Computed values

the reaction HCl* → Cl* + H* on Si-terminated CoSi2(111) precovered with 9.9 Cl per nm², 1.12 nm² cell / harmonic transition-state theory on rev-vdW-DF2 (remark: this method missed its lab check on clean surfaces' barriers; the layer has a lower arrangement that the search missed; the surface itself rearranges; counts from the reactant's rearranged layer; may include a further rebuilding of the surface) / decadic logarithm of the reactive sticking coefficient at 300 °C in the absence of blocking by the layer -9.9
4H-silicon carbide, aluminum-for-silicon substitution next to a phosphorus-for-silicon substitution (Al_Si–P_Si), polytype 4H, defect charge 0, Si position with 4-fold C coordination at 1.88-1.89 Å / r2SCAN / net atomic charge from Bader analysis for one C atom 1.1 Å from the center of the defect -2.55 e / mean Bader charge per atom for 2 C atoms lying 2.4 Å from the defect center -2.47 e / mean Bader charge per atom for 2 C atoms lying 2.5 Å from the defect center -2.78 e / mean Bader charge per atom for 4 Si atoms lying 2.7 Å from the defect center 2.74 e / net atomic charge from Bader analysis for one C atom 3.2 Å from the center of the defect -2.49 e / net atomic charge from Bader analysis for one C atom 3.3 Å from the center of the defect -2.78 e
amorphous In-Zn oxide (In:Zn = 1:3), O atom (bonded to 4 Zn; 3.44 Å from the defect) at an O vacancy (charge +2; the missing O was bonded to 4 Zn; nearest metals Zn at 2.2 Å, Zn at 2.4 Å, Zn at 2.5 Å, Zn at 2.8 Å and Zn at 3.5 Å) / LAK on r2SCAN geometries (remark: such values missed their lab check; a learned potential made the glass) / ¹⁷O quadrupole coupling constant (C_Q) -1.25 MHz
acid hydrolysis of the Ti–O bond in the TiO2 cluster model Ti(OH)3-OTi(OH)3 by aqueous H3O⁺, hydrolytic pathway, 1 M etchant, 4 added explicit waters / PBE0-D3(BJ)/SMD//B3LYP-D4 (remark: this method missed its lab check; the metal has fewer neighbors than in many solids, so may react far more easily than its film; the metal may hold too few waters; ωB97M-V's barriers on metals are below measured ones; forms with a further bridge, which can be much lower, were left out) / largest free energy barrier at 25 °C measured from the reactants or any preceding minimum 56.5 kJ/mol / log10 of the Eyring rate constant per bond (s⁻¹) at 25 °C and 1 M etchant 2.9
cubic diamond (carbon), magnesium substitutional next to a silicon substitutional (Mg_C–Si_C), lowest formation energy configuration for each q / DD-r2SCAN / lowest eigenvalue of the elastic dipole tensor in charge state +1, with the Fermi level at the VBM (positive for lattice expansion) 14.6 eV / middle eigenvalue of the elastic dipole tensor, charge state +1, E_F at the valence band maximum (positive for lattice expansion) 61.3 eV / highest elastic dipole principal value for the defect with charge +1, Fermi level at the top of the valence band (expansion positive) 63.4 eV
HfZrO4 (HZO) [Pc, monoclinic], carbon-for-oxygen substitution next to a tungsten-for-hafnium substitution (C_O–W_Hf), polar orthorhombic phase, Hf and Zr in alternate (001) planes, charge -1, spin 1/2, on the O site with 1 Hf and 2 Zr at a mean 2.11 Å, about C1 symmetry, nucleus: Zr with 6 O at 2.05 to 2.25 Å and 1 C at 2.22 Å, 3.17 Å from the atom with the most spin / r2SCAN on HSE06 geometries (remark: hardly checked against measurements for such a metal; the isotropic part lacks core polarization; in a test radical the isotropic part was over 25% off the all-electron value) / ⁹¹Zr dipolar hyperfine term T (A∥ = a_iso + 2T) 1.07 MHz
P21/c HfO2 with 6.25% of the cations replaced by Sr and 6.25% by W, unstressed, disorder represented by a single Hf28Sr2W2O64 quasirandom cell / r2SCAN+rVV10 / monoclinic angle 99.0 deg / volume per cation site 34.68 Å3
gas-phase dissociative electron attachment e⁻ + CuCl(PMe3) → CuCl⁻ + PMe3 / CCSD(T)//ωB97X-D3(BJ) (remark: not checked against measurements) / E_th (thermochemical, 0 K) 1.13 eV
α-gallium nitride, boron-for-gallium substitution next to the gallium vacancy (B_Ga–V_Ga), lowest formation energy configuration for each q / r2SCAN (remark: not checked against measurements) / lowest eigenvalue of the elastic dipole tensor in charge state -2, with the Fermi level at the VBM (positive for lattice expansion) -16.1 eV / middle eigenvalue of the elastic dipole tensor, charge state -2, E_F at the valence band maximum (positive for lattice expansion) -10.9 eV / highest elastic dipole principal value for the defect with charge -2, Fermi level at the top of the valence band (expansion positive) -9.9 eV
a-In–Ga–Zn–O with cation ratio In:Ga:Zn = 1:3:6, O atom (bonded to 2 Ga and 1 Zn; 3.15 Å from the defect) at an O vacancy holding two H (charge +2; as one H on metal and a hydroxyl; the missing O was bonded to 2 Ga and 1 Zn; nearest metals Ga at 1.8 Å, Ga at 1.9 Å, Zn at 2.6 Å, Zn at 3.2 Å and Ga at 3.4 Å) / LAK on r2SCAN geometries (remark: such values missed their lab check; a learned potential made the glass) / ¹⁷O quadrupole coupling constant (C_Q) 3.79 MHz
silicon nitride wet-etch step in which H2O cleaves the Si-N bond of the model cluster Si(NH2)3-NH2 in aqueous solution, pure water, 4 explicit water molecules added, via the associative pathway / DLPNO-CCSD(T)/CBS//B3LYP-D4 plus ωB97M-V/SMD solvation (remark: this method missed its lab check; ωB97M-V's Si-N barriers are far below those from measured etch rates) / largest free energy barrier at 25 °C measured from the reactants or any preceding minimum 84.6 kJ/mol / decadic logarithm of the Eyring–Polanyi rate per bond in s⁻¹ at 25 °C in neat water -2.0
reaction Ru(Me-amd)2(CO)2* → Ru(Me-amd)2(CO)* + CO* on Ru(0001) precovered with 10.1 H per nm², 1.59 nm² cell, Me-amd: N,N'-dimethylacetamidinate / rev-vdW-DF2 (remark: this method missed its lab check on clean surfaces' barriers; the search may have missed a lower arrangement of the layer; the clean surface was searched harder than the layer) / change in transition-state energy from the clean surface, with both energies relative to the gas 1.24 eV
IrAl(110)/SiO2(0001) coincidence interface (α-quartz, O-terminated), Ir on Al site, Γ = 1/1.27 nm⁻² (antisite atoms), 10:6 surface-cell registry, azimuthal rotation 0°, SiO2 strained 1.4% and -0.6% / PBEsol (remark: not checked against measurements; an idealized interface, with no sites tried inside the SiO2; the partner has distorted) / solute segregation energy to the energetically preferred site from a substitutional site in bulk IrAl (negative if bound) -0.78 eV
H loss from SiH3Cl* to give SiH2Cl* and H* on the Si-terminated (10-12) facet of TaSi2 already carrying 9.2 Cl adatoms per nm², slab cell with a surface area of 1.53 nm² / optB88-vdW//rev-vdW-DF2 (remark: the same calculation in rev-vdW-DF2 missed its lab check on clean surfaces' barriers; the surface itself rearranges; the layer rearranges into a lower form than its reference; the layer has a lower arrangement that the search missed; the barrier may be too high, as the path starts above the reactants' lowest state; counts from the reactant's rearranged layer; the top may be too high, as its layer is in a higher form than the reactant's; may include a further rebuilding of the surface; the layer is metastable) / transition-state energy relative to the adsorbed reactant 1.76 eV
α-Al2O3 [R-3c], C on Al's site, net spin 0 μB at charge -1 and 1 μB at charge -2, in a metastable form at charge -1 / HISS (remark: it has rearranged away from the named sites; one charge is never the lowest (negative U); such values missed their lab check) / vertical optical emission energy, conduction band to defect, charge -1 before capture 0.94 eV / vertical absorption energy for exciting an electron from the defect at charge -2 to the conduction band 6.11 eV / vertical emission energy for recombination of a valence band hole with the defect in charge state -2 3.34 eV / E_abs for hole photoemission to the valence band from q = -1 (vertical) 8.50 eV
reaction Pt(CH2CHCH2)2* → Pt(CH2CHCH2)* + CH2CHCH2* on Si-terminated PtSi(011) (axes b < a < c) precovered with 5.7 I per nm², slab cell with a surface area of 1.58 nm² / harmonic transition-state theory on rev-vdW-DF2 (remark: this method missed its lab check on clean surfaces' barriers; the layer rearranges into a higher form than its reference, and a lower one may exist; may be too fast, as any rise to the separated fragments isn't counted) / decadic logarithm of the reactive sticking coefficient at 300 °C in the absence of blocking by the layer -2.5
cubic boron arsenide, rhodium-for-boron substitution (Rh_B) / HSE06 (remark: a charge may not be stable) / highest stable defect charge state 2 e
beta-silicon nitride, germanium-for-silicon substitution next to hydrogen in an interstitial position (Ge_Si–H_i), M_tot = 1 μ_B at q = 0, M_tot = 0 μ_B at q = -1 / HISS (remark: it has rearranged away from the named sites; one charge is never the lowest (negative U); such barriers missed their lab check, and real ones can be far lower) / height of the crossing point above the initial-state minimum in the configuration coordinate diagram, electron capture at q = 0 1.10 eV / Marcus barrier for conduction-band electron capture by the 0 charge state 1.27 eV / classical activation energy for hole capture at charge -1, from the CC diagram 1.01 eV / Marcus barrier height for hole trapping at the defect with charge -1 0.62 eV
amorphous ternary oxide containing gallium and zinc in a mole ratio of 1 to 1, O atom (bonded to 4 Zn; 3.97 Å from the defect) at interstitial H (charge -1; as H on metal; nearest metals Zn at 1.7 Å, Zn at 1.8 Å, Ga at 3.0 Å, Ga at 3.1 Å and Ga at 3.1 Å) / r2SCAN (remark: not checked against measurements; a learned potential made the glass; usually not the lowest form at this charge; without the cell's charged background, about 0.2 eV higher per unit of positive charge; with the core hole its sign may differ) / O 1s binding energy shift in the initial-state approximation, relative to the O mean in the pristine film 0.17 eV / O 1s BE shift (initial state only, same atom, defective minus pristine) -0.27 eV
layer of atomic F on the N-terminated ε-TaN(10-11) surface, 9.5 F/nm² / BEEF-vdW on rescaled rev-vdW-DF2 geometries (remark: the same calculation in rev-vdW-DF2 missed its lab check on pure metals) / average binding energy per F with μ_F = E(HF, g) − ½ E(H2, g), negative if exothermic -1.80 eV
amorphous In-Zn oxide (In:Zn = 2:1), In atom (bonded to 6 O; 3.11 Å from the defect) at interstitial H (charge -1; as H on metal; nearest metals In at 1.9 Å, In at 1.9 Å, In at 2.5 Å, In at 3.1 Å and In at 3.4 Å) / LAK on r2SCAN geometries (remark: such values missed their lab check, which had only other elements; a learned potential made the glass; the structure isn't a minimum in HSE06; usually not the lowest form at this charge; includes a lasting rearrangement of the glass) / ¹¹⁵In quadrupolar coupling constant C_Q 191 MHz
amorphous ternary oxide containing gallium and zinc in a mole ratio of 5 to 1, O atom (bonded to 2 Ga and 1 Zn; 3.57 Å from the defect) at interstitial H (charge -1; as H on metal; nearest metals Ga at 1.7 Å, Zn at 1.7 Å, Ga at 3.0 Å, Ga at 3.1 Å and Ga at 3.2 Å) / LAK on r2SCAN geometries (remark: such values missed their lab check; a learned potential made the glass; usually not the lowest form at this charge; includes a lasting rearrangement of the glass) / ¹⁷O quadrupole coupling constant (C_Q) 4.17 MHz
amorphous ternary oxide containing indium and gallium in a mole ratio of 1 to 2, In atom (bonded to 5 O at 2.06 to 2.60 Å), quenched, defect-free, sample ID 4 / HSE06 on r2SCAN geometries (remark: such values missed their lab check, which had only other elements; a learned potential made the glass) / ¹¹⁵In quadrupolar coupling constant C_Q -201 MHz
the reaction Ti(CH3CH(CH2)CH3)CpCl2* → TiCpCl2* + CH3CH(CH2)CH3* on Al-terminated γ-TiAl(110) / RPBE//rev-vdW-DF2 (remark: this method puts whole depositions too far uphill; may include the slab's own magnetism) / energy change of the surface reaction, each species adsorbed on its own -1.11 eV